DFT results

HfSiC2 in R3m by DFT-PBE → average volume per atom 13.4 Å³/atom
W4CdZnMg2O16 in #5 by MACE-MPA-0 (machine-learned potential) → average volume per atom 12.0 Å³/atom
Ga5CoY in #123, neutral V_Co, 28-atom supercell, elemental reference states by DFT-r2SCAN (remark: doubtful: it includes the strain energy of another functional's geometry) → defect formation enthalpy ΔH_f 1.74 eV
AlIn4P4Sb in #82 by PET-OMAD-S (machine-learned potential) → formation enthalpy -0.22 eV atom⁻¹
W2MoSiGe5 in C2, (001) surface, 6.7 Å film by PBE0 → calculated E_g 0.00 eV
SnGe3Se4, sheet by DFT-PBEsol (remark: doubtful) → E_vac − E_VBM 4.51 eV
In2NiFeCo2Zr4 in #38 by WC → calculated E_g 0.00 eV
H4FeMnO4 in #10, 2D sheet, 1-layer-thick film by PW91 (remark: not the ground state) → electron affinity χ 0.85 eV